Relaxed structures from a DFT study of these cases:
- an O vacancy with added H near the interface of orthorhombic Hf0.5Zr0.5O2(100) on amorphous SiO2
- an O vacancy near the interface of orthorhombic Hf0.5Zr0.5O2(100) on amorphous SiO2

They can include metastable forms and reference structures, such as a clean host or a free molecule. Learned potentials proposed many of the starting structures, and made any amorphous part.

A periodic cell (HHf25O173Si37Zr25, charge +3), relaxed in r2SCAN:
261
Lattice="11.3069 0 0 0.0483 11.343 0 0 0 25.8547" pbc="T T T"
O 2.866 6.042 0.045
O 11.228 10.272 0.046
O 6.742 1.1 0.127
O 0.387 6.802 0.214
O 4.973 7.683 0.199
O 7.293 8.845 0.244
O 9.323 1.898 0.26
O 4.86 4.115 0.399
O 2.496 10.959 0.356
Zr 2.453 1.865 0.899
Zr 9.144 4.133 0.898
Hf 1.109 5.008 0.881
Hf 3.597 9.317 1.003
Zr 4.634 5.873 1.21
Zr 11.326 8.586 1.159
Zr 6.856 10.715 1.205
Hf 5.931 2.789 1.329
Hf 10.488 0.607 1.388
Hf 8.252 7.389 1.358
O 8.817 10.734 1.715
O 4.27 1.597 1.759
O 10.959 3.709 1.789
O 6.596 6.178 1.819
O 1.905 8.463 1.851
O 0.964 1.081 2.423
O 7.715 3.333 2.401
O 5.365 10.09 2.366
O 2.059 3.4 2.476
O 9.935 7.926 2.53
O 3.233 5.578 2.619
O 8.925 5.612 2.552
O 4.199 7.912 2.628
O 6.515 1.031 2.705
O 11.062 10.228 2.665
O 0.73 6.171 2.886
O 5.314 3.99 3.029
O 7.519 8.631 2.97
O 3.055 10.725 3.023
O 9.82 1.633 3.064
Zr 4.637 0.519 3.568
Zr 0.293 2.846 3.562
Zr 7.073 5.121 3.595
Zr 2.458 7.323 3.57
Zr 9.285 9.691 3.67
Hf 5.678 8.591 3.913
Hf 1.29 10.871 3.919
Hf 7.981 1.827 3.954
Hf 3.459 4.077 4.003
Hf 10.339 6.314 3.973
O 3.543 1.979 4.481
O 10.39 4.261 4.479
O 5.838 6.527 4.464
O 1.3 8.78 4.494
O 8.116 11.112 4.484
O 0.558 1.264 4.983
O 7.327 3.565 5.039
O 9.619 8.088 5.043
O 5.096 10.342 5.006
O 2.787 5.813 5.13
O 8.49 5.843 5.181
O 10.758 10.347 5.226
O 6.188 1.31 5.313
O 1.741 3.534 5.323
O 3.983 8.093 5.256
O 9.218 2.038 5.67
O 4.725 4.271 5.74
O 0.216 6.502 5.727
O 6.978 8.81 5.66
O 2.506 11.074 5.722
Zr 9.154 4.102 6.208
Zr 4.627 6.35 6.243
Zr 0.135 8.621 6.236
Zr 6.878 10.885 6.228
Zr 2.357 1.753 6.256
Hf 10.409 0.619 6.473
Hf 8.177 7.45 6.546
Hf 5.926 2.896 6.611
Hf 3.702 9.672 6.577
Hf 1.395 5.122 6.695
O 10.97 3.961 7.14
O 6.488 6.242 7.125
O 1.994 8.563 7.139
O 8.716 10.805 7.074
O 4.115 1.899 7.307
O 0.823 1.185 7.572
O 9.931 8.013 7.641
O 7.697 3.448 7.7
O 5.416 10.271 7.663
O 3.224 5.657 7.754
O 8.87 5.726 7.812
O 11.108 10.269 7.814
O 6.515 1.184 7.927
O 4.318 7.998 7.878
O 9.734 1.644 8.216
O 1.907 3.523 8.266
O 0.811 6.356 8.335
O 7.557 8.575 8.31
O 3.083 10.923 8.407
O 5.377 3.982 8.465
Zr 9.275 9.828 8.821
Zr 11.28 2.807 8.895
Zr 7.082 5.261 8.871
Zr 2.519 7.475 8.863
Zr 4.76 0.671 8.965
Hf 1.234 10.977 9.142
Hf 7.967 1.877 9.236
Hf 10.27 6.548 9.151
Hf 5.756 8.709 9.239
Hf 3.583 4.076 9.275
O 1.208 8.859 9.608
O 5.738 6.602 9.691
O 10.483 4.504 9.777
O 8.17 11.216 9.819
O 1.011 1.482 10.126
O 3.654 2.095 10.206
O 9.679 8.359 10.296
O 5.149 10.449 10.275
O 7.511 3.651 10.413
O 2.697 5.728 10.409
O 8.531 6.025 10.385
O 10.724 10.706 10.416
O 6.309 1.411 10.624
O 9.626 2.226 10.623
O 3.889 8.18 10.583
O 7.103 8.892 10.911
O 11.326 6.787 10.975
O 4.749 4.381 11.129
O 2.077 10.646 11.23
Zr 9.293 4.212 11.433
Zr 0.229 8.944 11.393
Zr 4.628 6.455 11.462
Zr 6.861 10.802 11.561
Zr 2.355 1.406 11.735
Hf 8.456 7.541 11.843
Hf 10.079 0.672 11.883
Hf 6.001 3.045 11.869
Hf 1.397 5.94 12.006
O 6.551 6.52 12.141
O 0.244 4.249 12.188
O 1.834 8.071 12.346
Hf 3.459 9.505 12.412
O 8.365 0.141 12.571
O 0.47 1.588 12.692
O 8.889 5.725 12.987
O 10.18 8.128 12.987
O 3.348 0.252 13.091
O 2.706 2.936 13.079
O 9.662 2.881 13.112
O 3.237 5.849 13.094
O 4.788 7.89 13.14
O 11.008 10.409 13.069
O 5.49 10.452 13.119
O 5.447 1.746 13.233
O 7.13 3.947 13.221
Si 11.246 3.03 13.261
Si 6.29 7.416 13.539
O 7.518 8.424 13.468
Si 4.799 0.422 13.863
Si 7.776 5.154 14.093
Si 10.462 9.28 14.09
O 1.021 6.006 14.179
O 2.967 9.507 14.364
Si 2.314 3.12 14.648
Si 2.657 5.888 14.604
O 6.599 6.22 14.607
O 0.676 3.291 14.658
H 0.4 5.5 14.731
O 0.479 8.902 15.151
O 9.32 9.592 15.177
O 2.907 4.49 15.315
O 8.588 4.823 15.449
Si 2.249 8.642 15.444
O 4.812 0.451 15.487
O 2.866 7.158 15.545
O 2.779 1.92 15.577
O 9.365 7.224 16.233
O 0.618 11.316 16.29
Si 4.124 1.618 16.424
O 5.065 2.946 16.479
Si 9.33 5.647 16.635
Si 9.092 8.784 16.597
O 9.755 1.334 16.734
Si 0.471 9.772 16.714
O 10.803 4.968 16.806
O 1.958 9.162 16.962
Si 11.297 1.169 17.235
O 7.535 2.768 17.238
O 0.685 2.633 17.267
O 7.687 9.075 17.341
O 10.425 9.308 17.445
Si 6.099 3.374 17.66
O 3.711 1.245 17.948
Si 8.798 2.015 17.867
Si 11.127 3.835 17.965
O 6.196 4.966 17.959
O 8.701 5.513 18.091
O 9.79 3.11 18.563
O 0.116 0.583 18.72
O 8.32 0.824 18.825
Si 6.958 8.818 18.829
Si 7.324 5.686 18.907
O 5.608 2.659 19.018
O 7.165 7.259 19.101
O 0.63 4.503 19.154
O 5.37 9.027 19.162
Si 4.296 1.791 19.388
O 1.288 7.026 19.559
O 0.871 9.645 19.66
O 7.71 9.808 19.839
Si 0.158 11.037 20.056
Si 8.464 11.201 20.114
O 4.787 0.527 20.23
Si 1.152 5.554 20.241
O 3.296 2.649 20.347
O 7.447 4.991 20.344
Si 1.524 8.381 20.426
O 3.099 8.689 20.538
O 9.958 10.787 20.51
Si 4.7 8.775 20.649
O 2.599 5.117 20.779
O 5.042 4.394 21.129
O 0.878 0.479 21.206
O 7.797 0.686 21.317
Si 3.527 3.941 21.345
O 5.286 7.426 21.328
O 0.178 5.665 21.531
Si 6.556 4.564 21.626
O 5.092 9.905 21.749
Si 4.685 0.127 21.799
O 0.767 8.181 21.859
O 7.151 3.17 22.156
O 3.214 0.38 22.339
Si 7.167 1.596 22.454
Si 1.661 0.652 22.582
O 5.68 1.02 22.711
Si 0.382 6.808 22.674
O 6.529 5.696 22.791
Si 5.54 6.982 22.866
O 3.313 3.736 22.951
O 1.388 2.132 23.172
O 1.633 6.491 23.638
O 4.152 6.695 23.633
O 10.375 6.811 23.613
O 6.274 8.16 23.735
O 1.229 10.898 23.681
O 8.116 1.427 23.761
Si 2.518 2.888 24.085
Si 2.847 7.022 24.566
O 3.351 1.793 24.927
O 2.721 8.539 25.124
Si 10.205 6.466 25.198
Si 5.933 8.678 25.205
Si 7.947 1.932 25.254
Si 1.172 11.101 25.257
O 1.883 3.615 25.456
O 10.708 4.821 25.474
O 7.452 3.432 25.624
O 5.265 10.115 25.571
O 0.618 1.233 25.764
O 8.66 5.909 25.772
O 9.708 7.994 25.836

A periodic cell (HHf25O173Si37Zr25, charge +3), relaxed in r2SCAN:
261
Lattice="11.3069 0 0 0.0483 11.343 0 0 0 25.8547" pbc="T T T"
O 2.871 6.053 0.043
O 6.749 1.121 0.143
O 11.22 10.294 0.061
O 0.396 6.823 0.212
O 4.987 7.697 0.203
O 7.305 8.877 0.245
O 9.327 1.935 0.302
O 4.868 4.138 0.391
O 2.491 10.969 0.355
Zr 2.447 1.883 0.908
Zr 9.143 4.161 0.916
Hf 1.119 5.028 0.888
Hf 3.596 9.317 0.967
Zr 4.634 5.886 1.217
Zr 11.314 8.602 1.169
Zr 6.845 10.733 1.218
Hf 5.93 2.814 1.335
Hf 10.486 0.631 1.41
Hf 8.248 7.414 1.352
O 8.807 10.775 1.737
O 4.266 1.632 1.772
O 10.952 3.747 1.815
O 6.599 6.206 1.819
O 1.901 8.494 1.835
O 0.947 1.115 2.446
O 7.703 3.361 2.417
O 5.332 10.13 2.359
O 2.049 3.425 2.474
O 9.911 7.958 2.533
O 3.198 5.612 2.6
O 8.914 5.64 2.566
O 4.191 7.941 2.616
O 6.51 1.058 2.728
O 11.049 10.253 2.681
O 0.706 6.218 2.893
O 5.296 4.05 3.011
O 7.498 8.688 2.957
O 9.811 1.663 3.098
O 3.03 10.773 3.055
Zr 4.612 0.554 3.581
Zr 0.279 2.88 3.582
Zr 7.061 5.155 3.599
Zr 2.444 7.368 3.563
Zr 9.269 9.728 3.677
Hf 5.66 8.633 3.904
Hf 1.266 10.914 3.944
Hf 7.973 1.853 3.976
Hf 3.44 4.115 3.993
Hf 10.321 6.346 3.981
O 5.828 6.575 4.449
O 3.524 2.022 4.492
O 10.375 4.291 4.51
O 1.265 8.819 4.494
O 8.113 11.145 4.521
O 0.53 1.309 5.02
O 7.319 3.595 5.045
O 9.6 8.126 5.048
O 5.085 10.373 5.009
O 2.764 5.849 5.104
O 8.475 5.878 5.197
O 3.955 8.128 5.234
O 6.176 1.334 5.332
O 1.716 3.577 5.323
O 10.722 10.409 5.26
O 9.192 2.066 5.744
O 4.724 4.311 5.707
O 0.191 6.546 5.734
O 6.978 8.853 5.662
O 2.482 11.118 5.731
Zr 9.128 4.138 6.237
Zr 4.611 6.391 6.223
Zr 0.1 8.667 6.243
Zr 6.87 10.916 6.242
Zr 2.325 1.796 6.268
Hf 10.389 0.661 6.547
Hf 5.909 2.934 6.603
Hf 8.152 7.48 6.555
Hf 3.674 9.702 6.567
Hf 1.363 5.176 6.673
O 6.468 6.295 7.097
O 1.957 8.588 7.126
O 10.946 4.013 7.184
O 8.69 10.89 7.168
O 4.107 1.926 7.294
O 0.807 1.214 7.608
O 7.67 3.474 7.713
O 3.183 5.692 7.696
O 9.903 8.028 7.665
O 5.391 10.308 7.652
O 8.833 5.741 7.837
O 11.082 10.281 7.822
O 4.296 8.037 7.852
O 6.523 1.2 7.964
O 1.914 3.523 8.227
O 7.53 8.64 8.325
O 9.752 1.734 8.418
O 5.333 4.049 8.378
O 0.758 6.341 8.371
O 3.059 10.931 8.379
Zr 2.504 7.509 8.849
Zr 9.259 9.811 8.839
Zr 4.745 0.682 8.923
Zr 0.033 2.908 8.933
Zr 7.012 5.306 8.876
Hf 3.576 4.153 9.22
Hf 10.212 6.515 9.195
Hf 1.226 10.97 9.161
Hf 7.906 1.979 9.307
Hf 5.716 8.752 9.258
O 5.696 6.659 9.65
O 1.198 8.844 9.638
O 10.357 4.422 9.94
O 8.31 11.311 10.043
O 0.889 1.452 10.172
O 3.618 2.098 10.192
O 2.718 5.816 10.27
O 9.611 8.305 10.29
O 5.13 10.508 10.253
O 7.272 3.728 10.391
O 8.418 6.063 10.4
O 10.751 10.552 10.366
O 3.871 8.252 10.547
O 6.209 1.473 10.598
O 4.687 4.4 11.015
O 7.005 8.97 10.96
O 9.192 2.237 11.059
O 11.209 6.677 11.054
O 2.173 10.781 11.164
Zr 4.529 6.479 11.42
Zr 0.152 8.8 11.408
Zr 8.954 4.308 11.524
Hf 9.791 0.434 11.656
Zr 2.39 1.481 11.651
Zr 6.7 10.93 11.658
O 1.229 3.631 11.789
Hf 1.394 5.768 11.913
Hf 8.279 7.606 11.882
Hf 5.728 2.981 11.967
O 6.413 6.525 12.123
O 1.807 8.035 12.264
Hf 3.392 9.491 12.393
O 0.185 1.445 12.728
O 8.383 11.11 12.687
O 3.236 5.755 12.941
O 8.636 5.819 13.024
O 10.018 8.15 12.974
O 10.979 10.379 13.034
O 3.347 0.31 13.103
O 5.842 1.269 13.101
O 3.613 2.835 13.091
Si 0.301 3.15 13.065
O 10.177 3.753 13.067
O 5.326 10.221 13.12
O 7.106 3.864 13.174
O 4.619 7.817 13.155
H 0.305 0.872 13.512
Si 6.112 7.341 13.568
O 7.351 8.33 13.58
Si 4.816 0.266 13.869
O 0.978 5.638 13.853
Si 7.617 5.134 14.129
Si 10.34 9.294 14.067
O 1.225 2.953 14.335
O 2.817 9.517 14.316
Si 2.501 5.772 14.419
Si 2.84 3.058 14.532
O 6.344 6.084 14.589
O 0.354 8.887 15.104
O 3.119 4.51 15.193
O 9.225 9.604 15.179
Si 2.099 8.576 15.341
O 2.602 7.07 15.353
O 4.944 0.351 15.484
O 8.443 4.836 15.475
O 3.022 1.911 15.619
O 9.322 7.214 16.235
O 0.61 11.296 16.221
Si 4.319 1.521 16.472
O 5.25 2.855 16.506
Si 9.308 5.624 16.613
Si 9.045 8.772 16.595
Si 0.421 9.754 16.668
O 9.788 1.305 16.771
O 10.752 4.897 16.756
O 1.882 9.087 16.881
Si 0.045 1.158 17.203
O 0.722 2.627 17.175
O 7.659 2.811 17.32
O 7.658 9.069 17.368
O 10.382 9.324 17.427
Si 6.203 3.363 17.722
Si 8.885 2.002 17.936
Si 11.178 3.824 17.917
O 3.887 1.148 17.986
O 6.229 4.956 18.01
O 8.733 5.505 18.102
O 9.912 3.063 18.624
O 0.239 0.558 18.678
O 8.358 0.823 18.88
Si 7.372 5.682 18.939
Si 6.989 8.811 18.875
O 5.707 2.634 19.07
O 0.713 4.522 19.072
O 7.198 7.252 19.145
O 5.411 9.039 19.228
Si 4.405 1.748 19.434
O 1.361 7.016 19.56
O 0.925 9.623 19.649
O 7.786 9.784 19.871
Si 0.245 11.033 20.031
Si 1.2 5.535 20.21
Si 8.53 11.181 20.151
O 4.888 0.508 20.312
O 3.371 2.61 20.352
O 7.503 4.981 20.376
Si 1.565 8.367 20.433
O 10.045 10.81 20.499
O 3.134 8.685 20.594
Si 4.734 8.762 20.704
O 2.631 5.072 20.77
O 5.084 4.385 21.138
O 0.979 0.467 21.18
Si 3.573 3.914 21.344
O 7.866 0.631 21.382
O 5.323 7.402 21.355
O 0.212 5.645 21.498
Si 6.598 4.54 21.642
O 5.118 9.875 21.827
Si 4.741 0.103 21.876
O 0.777 8.164 21.851
O 7.181 3.134 22.155
O 3.267 0.382 22.401
Si 7.223 1.567 22.489
Si 1.704 0.65 22.588
Si 0.4 6.782 22.653
O 5.748 0.979 22.789
O 6.564 5.661 22.819
Si 5.577 6.949 22.889
O 3.351 3.721 22.953
O 1.415 2.132 23.171
O 1.654 6.473 23.62
O 4.182 6.67 23.647
O 10.397 6.79 23.603
O 1.228 10.914 23.687
O 8.175 1.441 23.799
O 6.311 8.13 23.754
Si 2.536 2.896 24.089
Si 2.862 7.013 24.55
O 3.36 1.808 24.949
O 2.742 8.537 25.094
Si 10.217 6.478 25.195
Si 5.949 8.687 25.203
Si 7.961 1.953 25.282
Si 1.162 11.121 25.263
O 1.887 3.63 25.455
O 10.713 4.835 25.489
O 7.456 3.453 25.636
O 5.272 10.124 25.555
O 0.614 1.252 25.777
O 8.666 5.929 25.778
O 9.715 8.008 25.826

A periodic cell (HHf25O173Si37Zr25, charge +3), relaxed in r2SCAN:
261
Lattice="11.3069 0 0 0.0483 11.343 0 0 0 25.8547" pbc="T T T"
O 2.878 6.042 0.021
O 6.751 1.102 0.143
O 11.251 10.257 0.061
O 0.412 6.811 0.196
O 4.993 7.677 0.191
O 7.311 8.847 0.231
O 9.336 1.906 0.27
O 4.863 4.112 0.396
O 2.52 10.964 0.375
Zr 2.456 1.867 0.91
Zr 9.156 4.142 0.91
Hf 1.127 5.026 0.9
Hf 3.619 9.318 1.01
Zr 4.642 5.871 1.208
Zr 11.338 8.574 1.18
Zr 6.866 10.71 1.214
Hf 5.934 2.794 1.341
Hf 10.496 0.605 1.396
Hf 8.256 7.391 1.358
O 8.827 10.74 1.716
O 4.275 1.601 1.761
O 10.972 3.719 1.795
O 6.605 6.176 1.816
O 1.926 8.464 1.843
O 0.973 1.08 2.425
O 7.721 3.333 2.409
O 5.363 10.089 2.36
O 2.064 3.394 2.483
O 9.932 7.927 2.535
O 3.213 5.574 2.592
O 8.932 5.614 2.551
O 4.215 7.901 2.623
O 6.517 1.03 2.715
O 11.068 10.227 2.673
O 0.728 6.191 2.87
O 5.315 4.007 3.021
O 7.52 8.648 2.954
O 3.063 10.722 3.03
O 9.829 1.636 3.066
Zr 4.64 0.519 3.577
Zr 0.296 2.846 3.571
Zr 7.082 5.122 3.599
Zr 2.472 7.327 3.573
Zr 9.293 9.692 3.679
Hf 5.687 8.593 3.914
Hf 1.297 10.872 3.927
Hf 7.987 1.827 3.963
Hf 3.464 4.08 3.999
Hf 10.345 6.318 3.979
O 3.555 1.985 4.481
O 10.401 4.266 4.48
O 5.85 6.532 4.457
O 1.306 8.78 4.486
O 8.127 11.114 4.487
O 0.565 1.266 4.986
O 7.334 3.567 5.04
O 9.627 8.09 5.043
O 5.107 10.342 5.004
O 2.798 5.813 5.113
O 8.501 5.844 5.179
O 3.99 8.093 5.248
O 10.768 10.35 5.233
O 6.203 1.308 5.326
O 1.75 3.535 5.322
O 6.993 8.812 5.65
O 9.23 2.042 5.673
O 4.735 4.272 5.732
O 0.23 6.505 5.719
O 2.517 11.079 5.72
Zr 9.158 4.106 6.215
Zr 4.641 6.35 6.242
Zr 0.147 8.622 6.243
Zr 6.887 10.882 6.236
Zr 2.367 1.757 6.261
Hf 10.417 0.623 6.482
Hf 5.932 2.899 6.62
Hf 8.187 7.449 6.55
Hf 3.706 9.67 6.578
Hf 1.403 5.126 6.691
O 10.979 3.966 7.136
O 6.502 6.241 7.113
O 2.003 8.565 7.132
O 8.724 10.819 7.079
O 4.126 1.897 7.303
O 0.835 1.186 7.575
O 9.945 8.009 7.638
O 7.708 3.445 7.7
O 3.231 5.655 7.732
O 5.422 10.272 7.662
O 8.879 5.728 7.813
O 11.111 10.27 7.815
O 6.519 1.189 7.95
O 4.328 7.993 7.866
O 9.747 1.657 8.232
O 1.915 3.523 8.264
O 0.823 6.352 8.331
O 7.567 8.587 8.292
O 3.093 10.923 8.399
O 5.385 3.991 8.453
Zr 9.28 9.82 8.82
Zr 11.294 2.823 8.897
Zr 7.093 5.262 8.878
Zr 2.537 7.464 8.875
Zr 4.765 0.67 8.974
Hf 1.245 10.971 9.135
Hf 10.29 6.542 9.162
Hf 5.76 8.71 9.234
Hf 7.978 1.884 9.252
Hf 3.593 4.098 9.272
O 1.222 8.858 9.596
O 5.764 6.61 9.674
O 10.485 4.501 9.777
O 8.198 11.224 9.829
O 0.986 1.475 10.134
O 3.651 2.093 10.198
O 9.689 8.346 10.28
O 5.17 10.454 10.279
O 7.525 3.656 10.413
O 2.746 5.751 10.377
O 8.543 6.019 10.388
O 10.74 10.681 10.414
O 3.916 8.198 10.555
O 6.325 1.407 10.659
O 9.623 2.229 10.667
O 7.125 8.893 10.886
O 0.029 6.779 10.993
O 4.777 4.38 11.096
O 2.107 10.677 11.195
Zr 0.245 8.921 11.385
Zr 9.31 4.218 11.455
Zr 4.621 6.461 11.453
Zr 6.894 10.79 11.565
Zr 2.345 1.409 11.709
Hf 8.462 7.54 11.829
Hf 10.111 0.649 11.864
Hf 6.007 3.056 11.871
Hf 1.404 5.931 12.075
O 6.552 6.538 12.136
O 0.274 4.197 12.155
O 1.88 8.124 12.302
Hf 3.468 9.521 12.392
O 8.403 0.129 12.576
O 0.464 1.59 12.721
O 2.71 2.966 13.034
O 8.886 5.746 12.987
O 10.167 8.138 12.972
O 3.346 0.274 13.085
O 3.342 5.834 13.05
O 4.801 7.947 13.113
O 11.04 10.402 13.076
O 5.52 10.512 13.12
O 9.67 2.949 13.187
O 7.13 3.967 13.219
O 5.402 1.822 13.279
Si 11.256 3.045 13.277
O 7.519 8.46 13.443
Si 6.292 7.45 13.519
Si 4.794 0.459 13.854
O 1.083 6.015 14.042
Si 7.766 5.182 14.078
Si 10.462 9.274 14.077
O 2.959 9.531 14.352
Si 2.618 5.908 14.526
Si 2.403 3.161 14.597
O 6.608 6.264 14.601
O 0.726 3.232 14.706
O 0.474 8.873 15.14
O 9.332 9.596 15.183
O 2.957 4.521 15.268
O 8.552 4.825 15.449
Si 2.278 8.612 15.411
O 4.794 0.459 15.487
O 2.914 7.149 15.508
O 2.772 1.963 15.585
H 0.519 2.946 16.099
O 9.308 7.231 16.26
O 0.576 11.269 16.328
Si 4.12 1.625 16.419
O 5.054 2.958 16.47
Si 9.286 5.655 16.62
Si 9.076 8.797 16.6
Si 0.473 9.69 16.684
O 9.655 1.225 16.813
O 10.746 4.952 16.856
O 1.969 9.127 16.937
O 0.494 2.647 17.103
O 7.513 2.793 17.243
Si 11.19 1.058 17.268
O 7.686 9.125 17.361
O 10.428 9.282 17.451
Si 6.067 3.404 17.652
O 3.696 1.263 17.945
Si 8.699 1.974 17.913
O 6.167 4.992 17.95
Si 10.98 3.885 18.044
O 8.683 5.469 18.094
O 9.747 3.024 18.621
O 0.201 0.715 18.78
Si 6.936 8.819 18.828
O 8.172 0.82 18.873
Si 7.304 5.686 18.904
O 5.588 2.687 19.011
O 7.18 7.262 19.075
O 5.342 9.002 19.144
O 0.604 4.426 19.192
Si 4.291 1.8 19.385
O 1.228 7 19.527
O 0.907 9.671 19.618
O 7.65 9.786 19.889
Si 0.171 11.041 20.052
Si 8.423 11.168 20.134
O 4.811 0.54 20.216
Si 1.137 5.54 20.245
O 3.28 2.644 20.343
O 7.423 4.985 20.336
Si 1.497 8.365 20.384
O 9.947 10.749 20.359
O 3.08 8.611 20.51
Si 4.677 8.742 20.633
O 2.595 5.112 20.743
O 5.026 4.383 21.139
O 0.804 0.444 21.269
Si 3.51 3.937 21.346
O 5.303 7.416 21.317
O 7.87 0.639 21.393
O 0.177 5.655 21.538
Si 6.544 4.548 21.626
O 5.033 9.891 21.725
Si 4.673 0.121 21.781
O 0.716 8.186 21.806
O 7.139 3.14 22.122
O 3.196 0.41 22.285
Si 7.172 1.576 22.474
Si 1.651 0.647 22.608
O 5.687 0.982 22.7
Si 0.375 6.823 22.667
O 6.534 5.682 22.787
O 3.272 3.743 22.944
Si 5.552 6.978 22.863
O 1.367 2.128 23.183
O 1.649 6.543 23.602
O 4.161 6.694 23.618
O 10.377 6.814 23.612
O 6.284 8.161 23.723
O 1.272 10.879 23.706
O 8.112 1.444 23.784
Si 2.499 2.889 24.095
Si 2.861 7.037 24.558
O 3.342 1.79 24.917
O 2.751 8.552 25.116
Si 10.217 6.469 25.204
Si 5.947 8.678 25.199
Si 7.953 1.94 25.28
Si 1.195 11.089 25.282
O 1.881 3.616 25.467
O 10.721 4.83 25.484
O 7.457 3.44 25.639
O 5.281 10.115 25.565
O 0.627 1.222 25.767
O 8.668 5.911 25.769
O 9.723 7.992 25.844
